DFT results

Within GGA-PBE, MgFeS₂O₈ (C2/m, No. 12) ((1,1) superlattice) is found to have an average volume per atom of 12 Å3/atom.

Within GGA-PBEsol, CoPtNi2Cu2 (P3m1) (1 + 1 superlattice) is found to have an average volume per atom of 12 Å3/atom.